Within MACE-MPA-0 (machine-learned potential), AlSb (aluminum antimonide) is found to have a shear modulus (Hill average) of 25.00 GPa, a Young's modulus (Hill average) of 64.91 GPa, an elastic constant C11 of 76.26 GPa, an elastic constant C12 of 42.34 GPa and an elastic constant C44 of 32.43 GPa. As measured, it has a shear modulus of 32.5 GPa (isotropic average), a Young's modulus of 79.4 GPa (zincblende, isotropic polycrystal average), a C11 of 89.4 GPa (300 K), a C12 of 43.4 GPa (cubic) and a C44 of 40.7 GPa (cubic).
Within PBEsol, TiTaSi4 in Amm2 is found to have a volume of 14.3 Å³ per atom.
Within PBE+D3(BJ), a sheet of GeS2 in P42/nmc (2 layers) is found to have a cleavage energy of 0.32 J/m².
the Fe2CoNi (110) surface in Pmmm (film thickness 7.9 Å) was studied in SevenNet-0 (machine-learned potential), where its surface energy equals 1.74 J/m².
the In2PSb (11-20) surface in P3m1 (film thickness 6.6 Å) was studied in PET-OMat-S (machine-learned potential), where its surface energy equals 0.35 J/m².
A slab model of the (0001) surface of Fe (iron) (t ≈ 10 Å, outermost Fe atoms replaced with Ni) was studied in PBE (remark: doubtful), where its magnetic moment equals 0.60 μB per atom.
Niobium on the titanium site (site 1 of 2) in HfTi3O8 in Cmmm (substituted fraction x = 1/6) was studied in WC, where its substitution energy equals 1.65 eV.
Within LDA, a sheet of ZrSn3Se8 in P-3m1 (1 layer) is found to have an ionization energy of 6.13 eV.
CuBiOTe in P4/nmm was studied in PBE, where its density of states within about 0.4 eV of the Fermi level equals 0.140 states/eV per atom.
Within PBE, bismuth on the zinc site in MgZnSn2O6 in R3 (substituted fraction x = 1/4) (remark: doubtful: it includes the strain energy of another functional's geometry) is found to have a substitution energy of 2.32 eV.
Within r2SCAN, BaSr2Sn3O9 in P-3m1 is found to have a volume of 13.7 Å³ per atom.
Within PW91, a (100) film of PdSn (about 9 Å thick, with Ge for the outermost Sn) is found to have a work function of 4.55 eV.
The (110) surface of zinc-blende AlAs in F-43m (6.1 Å film) was studied in PBEsol, where its surface energy equals 0.86 J/m².
The (11-20) surface of Zn3SSe2 in P3m1 (4.0 Å film) was studied in HSE06@PBE, where its ionization energy equals 6.69 eV.
A neutral vacant yttrium site (site 2 of 2) in Y2ScGaN4 in R3m (32-site supercell, all Δμ = 0 relative to the elemental phases) was studied in PBEsol, where its formation energy equals 8.36 eV.
A substitutional boron dopant in a sheet of C (carbon) (substituted fraction x = 1/32) was studied in PBEsol (remark: doubtful: the moment doesn't fit the electron count, so bands are partly filled on this k-mesh), where its calculated gap between filled and empty levels equals 0.000 eV.
A neutral Te vacancy (site 4 of 4) in Cd2Zn3SeTe4 in Cm (30-atom cell, from the pure elements) was studied in LDA (remark: doubtful: it includes the strain energy of another functional's geometry), where its formation energy equals 3.38 eV.
Within PET-OMat-S (machine-learned potential), Al substituting for Ge (site 2 of 2) in Ge2SiN4 in P21/m (1 in 8) is found to have a substitution energy of -1.57 eV.
Within PBEsol, an isolated sheet of MgCdI3Cl is found to have an ionization energy of 6.16 eV.
the NiCu3 (010) surface in C2/m (film thickness 5.0 Å) was studied in PBEsol, where its mean distance to the nearest neighbour equals 2.403 Å, its distance between the film's outermost nuclei equals 3.616 Å and its shortest distance between two atoms equals 2.358 Å.
the 4H-silicon carbide (10-10) surface (hydrogen-terminated film, 10.7 Å thick) was studied in r²SCAN+rVV10, where its ionization energy equals 5.20 eV.
the CrB-type ZrPt (001) surface (film thickness 6.4 Å) was studied in PBEsol, where its mean distance to the nearest neighbour equals 2.683 Å, its distance between the film's outermost nuclei equals 4.100 Å and its shortest distance between two atoms equals 2.667 Å.
The (010) facet of HfTiO4 (hafnium titanate) in P21/m (film thickness 3.6 Å) was studied in PBE, where its ionization energy equals 7.81 eV.
Oxygen on the nitrogen site in GaAl3N4 in P-43m (substituted fraction x = 1/16) was studied in PBEsol, where its lattice constant a equals 4.412 Å, its mean distance from the doped site to its 4 nearest neighbours equals 1.982 Å and its change in volume per atom equals 0.372 %.